At the BLYP level, LuNi (Pnma) shows a length of lattice vector a of 7.021 Å, a b lattice parameter of 4.127 Å and a c-axis length of 5.390 Å.